Simulation summary

Formula & Space group & System & Theory & Remark & Result \\
\hline
a shorted capacitor of wurtzite AlN (0001) between W(110) electrodes & - & 12 cation planes thick, bcc W strained to fit the film, abrupt single-domain model, planes counted from the interface that the polarization points away from & r2SCAN+rVV10 & not checked against measurements & mean cation Bader charge in cation plane 1 2.39 e; mean cation Bader charge in cation plane 2 2.40 e; mean cation Bader charge in cation plane 3 2.40 e; mean cation Bader charge in cation plane 4 2.40 e; mean cation Bader charge in cation plane 5 2.40 e; mean cation Bader charge in cation plane 6 2.40 e \\
layer-ordered wurtzite AlN with Sc on 50% of cation sites, all in every second (0001) cation layer & - & Al$_{24}$Sc$_{24}$N$_{48}$ cell at its equilibrium lattice parameters & r2SCAN & the same calculation in r2SCAN+rVV10 missed its lab check; functionals disagree widely & electromechanical coupling kt² 13.2 % \\
amorphous SiO2 with 4.1 OH per nm² & - & Si atom (in a molecule with no bond to the surface; bonded to 4 O) of intact adsorbed Si(OEt)4, coverage 0.69 per nm² & PBEsol ΔSCF on r2SCAN+rVV10 geometries & its lab check passed, but had no case like this; one small patch, and a learned potential made the glass; the surface is metastable, as it has a lower form & core-level Si 2p3/2 binding energy (from the vacuum level of the adsorbate-free surface, calibrated to one measured line) 107.81 eV; core-level Si 2p3/2 binding-energy shift (relative to the substrate's own line) -0.78 eV \\
Pt(111) (clean surface) & - & HfCl4 adsorbed on a full inhibitor layer of trimethoxy(propyl)silane (bound by Si(nPr)(OMe)3 → SiC6H15O3* + ½ H2; 1.8 per nm²), 1.67 nm² supercell & r2SCAN+rVV10 & - & shortest distance from the molecule's Hf to an inhibitor's O 2.26 Å; height of the precursor's Hf above the undisturbed layer's top heavy atom 0.3 Å; net Bader charge of the adsorbed molecule -0.11 e \\
OH-terminated α-Al$_2$O$_3$(0001) with 15.3 bridging OH nm⁻² & - & band of the bend of OH bonded to two Al (mixed with the bend of OH bonded to two Al and Hf; the lower in wavenumber of 2 such; 3 modes per cell) at the reacting site after the step O-H* + HfI4 → O-HfI3* + HI, cell area 1.4 nm² & r2SCAN+rVV10 & the product may have lower forms & share of the named motion in the band 71 % \\
face-centered cubic elemental potassium & - & - & RPBE + Boltzmann transport with electron-phonon scattering & - & phonon-limited resistivity at 295 K 6.70 μΩ cm; electron mean free path at 295 K, as ρλ over the phonon-limited resistivity 35.4 nm \\
an adlayer of atomic P on Si-terminated IrSi(011) (axes b < a < c) & - & 1.57 nm² cell & rev-vdW-DF2 & not checked against measurements; the surface itself rearranges & mean formation energy per adsorbate (16.5 per nm², against PH3(g) and H2(g)) -0.53 eV \\
amorphous oxide with a metal composition of In:Ga:Zn = 3:2:1 & - & In atom (neighbours O at 2.12, 2.14, 2.16, 2.16 and 2.43 Å; nearest metal Ga at 3.06 Å; 2.77 Å from the defect) at an O vacancy holding one H (charge 0; as H on metal; the missing O was bonded to 1 In, 1 Ga and 1 Zn; nearest metals Ga at 1.9 Å, In at 2.0 Å, Zn at 2.3 Å, In at 2.8 Å and Ga at 3.0 Å) & HSE06 on r2SCAN geometries & a learned potential made the glass; it may ionize in a larger cell; this form is never the stable one in HSE06 & net s spin on the atom (in its PAW sphere) 0.030 electrons; net p spin on the atom (in its PAW sphere) 0.019 electrons; net d spin on the atom (in its PAW sphere) 0.008 electrons \\
substitutional F at the O site in an amorphous HfO$_2$ stack between W(110) electrodes with 6.2 extra O/nm² & - & distance to the outermost electrode plane 1.6 Å, interface 1, neighbours: 1 Hf, 2 W, sheet density 8.8×10¹³ cm⁻² & PBEsol & one site in one model & number of Bader electrons that the electrode gains from the defect 0.45; Bader charge of the F atom -0.77 e \\
aqueous oxidation of the Si-Ge bond of Si(GeH3)(OH)2-GeH3 (a cluster model of SiGe) by peracetic acid with HF & - & stepwise oxidation mechanism, with 3 additional explicit waters, etchant as a preformed complex at 1 M & ωB97M-V/C-PCM//B3LYP-D4 & this method missed its lab check; the change with temperature is unreliable; ωB97M-V's barriers for Ge and SiGe are far above those from measured etch rates & log10 of the Eyring rate per bond in s⁻¹ (80 °C, 1 mol/L of preassociated etchant) -1.2 \\
intermediate complex in the gas-phase insertion reaction of ScCl$_3$ with SiF$_2$ forming Sc(SiClF$_2$)Cl$_2$ & - & singlet, both breaking and forming bonds present & ωB97M-V//ωB97X-D3(BJ) & not checked against measurements & enthalpy at 298 K relative to the separated reactants -99.6 kJ/mol \\
amorphous indium-gallium oxide (1:5 In:Ga) & - & O atom (bonded to 1 In and 2 Ga; 2.37 Å from the defect) at an O vacancy holding two H (charge 0; as two H on metals; the missing O was bonded to 3 Ga; nearest metals Ga at 2.0 Å, Ga at 2.0 Å, Ga at 2.5 Å, Ga at 3.2 Å and Ga at 3.6 Å) & r2SCAN & not checked against measurements; a learned potential made the glass; with the core hole its sign may differ & initial-state O 1s binding-energy shift (relative to its element's mean in the defect-free film) -0.51 eV; initial-state O 1s binding-energy shift (relative to the same atom without the defect) -0.19 eV \\
gas-phase reaction MoO2Br2 + Si(OH)3(Si(OH)3) → Mo(OSi(OH)3)2Br2 & - & second reactant: a molecular model of an oxygen vacancy, which is an Si-Si bond; surface modeled: silica & ωB97X-D3(BJ) & the new group bends back onto the metal, which a surface may not allow & reaction entropy at 298 K and 1 bar -201.4 J/(mol K); zero-point contribution to the reaction enthalpy 11.6 kJ/mol \\
perovskite SrTiO3 with 6 Zr for Ti in 8 formula units & - & one quasi-random cell, stress-free, space group P21, pseudocubic axes a ≤ b ≤ c, single domain at 0 K and fixed strain & LDA & the same calculation in r2SCAN+rVV10 missed its lab check; the cell is polar, so this may be a frozen ferroelectric's response; omits the quantum motion that keeps real SrTiO3 non-polar & mean static permittivity 43.9; static permittivity along a 51.6; static permittivity along b 44.8; static permittivity along c 35.4 \\
gaseous Ir(SiH3)(CO)3 & - & name: tricarbonyl(silyl)iridium & PBE0-D3(BJ)//ωB97X-D3(BJ) & not checked against measurements & vertical ionization energy 8.72 eV; adiabatic ionization energy 8.34 eV; vertical electron affinity 1.59 eV; adiabatic electron affinity 2.04 eV; anion vertical detachment energy 2.73 eV \\
low-density non-crystalline InGaZnO$_4$ (mass density 5.24 g/cm³) & - & O atom (bonded to 2 In and 1 Ga; 3.13 Å from the defect) at an O vacancy holding one H (charge -1; as H on metal; the missing O was bonded to 2 In and 2 Zn; nearest metals Zn at 2.1 Å, In at 2.2 Å, In at 2.3 Å, Zn at 2.3 Å and Ga at 3.4 Å) & HSE06 on r2SCAN geometries & such values missed their lab check; a learned potential made the glass; it may ionize in a larger cell; metals trap two of the electrons, and in HSE06 such forms are almost never as stable as charge +1 & quadrupole coupling C_Q of ¹⁷O 4.97 MHz \\
amorphous HfO$_2$ with 6.7 OH/nm² & - & reaction O-H* + Hf(NMe2)4 → O-Hf(NMe2)3* + HNMe2 (Hf(NMe2)4 = tetrakis(dimethylamido)hafnium) at a full inhibitor layer of (dimethylamino)trimethylsilane (bound by SiMe3(NMe2) + H* → SiC3H9* + C2H7N; 2.5 per nm²), less one molecule per cell,, 1.19 nm² supercell & ωB97M-V//r2SCAN+rVV10 & not checked against measurements; one patch of a glass that a learned potential made & reaction energy (from the separated reactants to the adsorbed products) -1.91 eV; reaction energy (from the separated reactants to the separated products) -1.66 eV \\
zirconium disilicide & Cmcm & zirconium vacancy (V$_{Zr}$) & r2SCAN & this method missed its lab check on diffusion in compounds & effective formation energy (stoichiometric crystal at 300 °C) 1.10 eV \\
Ge dangling bond (backed by three Ge) with added F near the interface of nitrided GeO2 on Ge(001) & - & in the germanium, 0.9 Å away from interface 1 & HSE06 & one site in one model; the site was built around H, so may be tight; a lower structure may be missing; not checked against measurements & passivation reaction energy (negative if exothermic) exchanging atoms with F2 molecules (Fermi level at mid-gap of Ge) -3.14 eV; passivation reaction energy (negative if exothermic) from HF, releasing 1/2 H2 (Fermi level at mid-gap of Ge) -0.23 eV \\
reaction (Cp)* → CHCHCHCHCH* on Si-terminated PtSi(011) (axes b < a < c) & - & - & r2SCAN+rVV10//rev-vdW-DF2 & not checked against measurements & reaction energy (each species adsorbed separately) 0.24 eV \\
Ni replacing Si at the coincidence-lattice interface between Si-terminated NiSi$_2$(111) and Ta-terminated TaN(0001) in the WC structure & - & antisite on the Si sublattice at 2.6 Å from the interfacial plane, 0.88 nm² per antisite, 7:12 supercell matching, rotation 10.9°, in-plane strain in TaN of -1% and -1% & r2SCAN & not checked against measurements; an idealized interface, with no sites tried inside the TaN & segregation energy from a substitutional site in bulk NiSi2 (negative if bound) 0.30 eV \\
SiCl$_2$* dissociation into SiCl* and Cl* on the Si-terminated C49-TiSi$_2$(021) surface (a < c < b) & - & - & optB88-vdW//rev-vdW-DF2 & not checked against measurements & reaction energy (each species adsorbed separately) -0.60 eV \\
amorphous oxide with a metal composition of In:Ga:Zn = 1:1:2 & - & O atom (bonded to 1 In and 2 Zn; 2.87 Å from the defect) at an O vacancy (charge 0; the missing O was bonded to 2 In and 2 Zn; nearest metals Zn at 1.7 Å, In at 1.8 Å, In at 2.5 Å, Zn at 2.6 Å and Zn at 3.5 Å) & LAK on r2SCAN geometries & such values missed their lab check; a learned potential made the glass & quadrupole coupling C_Q of ¹⁷O 4.40 MHz \\
gaseous toluene & - & C atom (bonded to H and 2 C; the 2nd highest in binding energy of 3 such), free molecule & r2SCAN ΔSCF on r2SCAN+rVV10 geometries & - & core-level C 1s binding energy (from the vacuum level, calibrated to one measured line) 290.06 eV; core-level C 1s binding-energy shift (relative to C bonded to 4 H in gaseous CH4) -0.78 eV; initial-state part of the C 1s shift (relative to C bonded to 4 H in gaseous CH4) 0.59 eV; final-state (screening) part of the C 1s shift (relative to C bonded to 4 H in gaseous CH4) -1.37 eV \\